DFT results

compound, symmetry, case, method, remark, formation energy E_f [eV]
orthorhombic CuAlTiS4, No. 74, "neutral V_S (next to 1 Al, 1 Cu and 2 Ti), pure-element reservoirs, 28-atom supercell", hybrid DFT (HSE06), doubtful: it includes the strain energy of another functional's geometry, 2.6
rhombohedral Ge2Si5C5Sn2, No. 160, "neutral Ge_Sn (site 1 of 2), pure-element reservoirs, 42-atom supercell", DFT-LDA, doubtful: it includes the strain energy of another functional's geometry, -0.6